DFT results

1. Cu₃K₃As₂ (space group #166): r²SCAN+rVV10 with independent particles and HSE06's gap ε∞ (IPA) 7.05, polarization anisotropy of the absorption onset 0.76 eV, theoretical maximum solar cell efficiency for a film 500 nm thick 21.0 %, α(589 nm) 2.20 per μm
2. CsZn2AsH2 (space group P-3m1): r²SCAN+rVV10 with independent particles and r²SCAN+rVV10's gap ε∞ (IPA) 7.69, polarization anisotropy of the absorption onset 0.42 eV
3. AuNa₂Sb (space group #63): r²SCAN+rVV10 with independent particles and HSE06's gap ε∞ (IPA) 14.24, polarization anisotropy of the absorption onset 0.61 eV, theoretical maximum solar cell efficiency for a film 500 nm thick 18.1 %, α(589 nm) 33.35 per μm
4. Y2Se3 (space group Pnma): an independent-particle absorption spectrum (r²SCAN+rVV10, shifted to HSE06's gap) ε∞ (IPA) 8.15, IPA birefringence Δn(0) in the static limit 0.087, n(0) (IPA) 2.85, polarization anisotropy of the absorption onset 0.04 eV, calculated energy of the absorption threshold above the fundamental gap 0.68 eV
5. Ca₂P₂S₆ (space group #14): r²SCAN with independent particles and HSE06's gap ε∞ (IPA) 5.17, Abbe number 20.1, polarization anisotropy of the absorption onset 0.14 eV, α(589 nm) 0.00 per μm
6. CsBr₂Cl (space group #26): r²SCAN+rVV10 with independent particles and HSE06's gap ε∞ (IPA) 4.17, Abbe number 7.1, polarization anisotropy of the absorption onset 3.76 eV, α(589 nm) 0.00 per μm
7. Hf₃ThO₈ (space group #111): an independent-particle absorption spectrum (r²SCAN, shifted to HSE06's gap) ε∞ (IPA) 4.34, IPA birefringence Δn(0) in the static limit 0.050, n(0) (IPA) 2.08, double refraction at 589 nm (if that is longer than the direct-gap wavelength) 0.053, sub-direct-gap refractive index n(589 nm) 2.12, polarization anisotropy of the absorption onset 0.04 eV
8. MoSnO₃F₂ (space group #1): r²SCAN with independent particles and HSE06's gap ε∞ (IPA) 4.31, Abbe number 14.7, polarization anisotropy of the absorption onset 0.25 eV, theoretical maximum solar cell efficiency for a film 500 nm thick 1.4 %, α(589 nm) 0.00 per μm
9. NbK₃Se₄ (space group #62): r²SCAN+rVV10 with independent particles and HSE06's gap ε∞ (IPA) 4.93, polarization anisotropy of the absorption onset 0.09 eV, α(589 nm) 0.00 per μm
10. Ag₃NaO₂ (space group #72): an independent-particle absorption spectrum (r²SCAN, shifted to HSE06's gap) ε∞ (IPA) 5.60, IPA birefringence Δn(0) in the static limit 0.096, n(0) (IPA) 2.37, polarization anisotropy of the absorption onset 0.75 eV, calculated energy of the absorption threshold above the fundamental gap 0.50 eV
11. Sr4N2Te (space group C2/m): r²SCAN with independent particles and r²SCAN's gap ε∞ (IPA) 6.11, polarization anisotropy of the absorption onset 1.04 eV
12. NbBa₃As₃Se (space group #62): r²SCAN+rVV10 with independent particles and HSE06's gap ε∞ (IPA) 9.12, polarization anisotropy of the absorption onset 0.08 eV, α(589 nm) 13.61 per μm
13. Sn₄CaLi₄Te₇ (space group #156): r²SCAN+rVV10 with independent particles and HSE06's gap ε∞ (IPA) 18.33, polarization anisotropy of the absorption onset 0.43 eV, theoretical maximum solar cell efficiency for a film 30 nm thick 12.6 %, α(589 nm) 56.44 per μm
14. BaHfN2 (space group P4/nmm): an independent-particle absorption spectrum (r²SCAN+rVV10, shifted to HSE06's gap) ε∞ (IPA) 6.26, IPA birefringence Δn(0) in the static limit 0.121, n(0) (IPA) 2.50, polarization anisotropy of the absorption onset 0.50 eV, calculated energy of the absorption threshold above the fundamental gap 0.05 eV
15. Sc₂Ba₃O₅Te (space group #123): r²SCAN with independent particles and G0W0's gap ε∞ (IPA) 4.49, Abbe number 23.5, polarization anisotropy of the absorption onset 0.72 eV, α(285 nm) 6.36 per μm
16. Nb₂AlScN₄ (space group #164): r²SCAN+rVV10 with independent particles and HSE06's gap ε∞ (IPA) 14.06, polarization anisotropy of the absorption onset 1.05 eV, theoretical maximum solar cell efficiency for a film 500 nm thick 27.7 %, α(589 nm) 9.88 per μm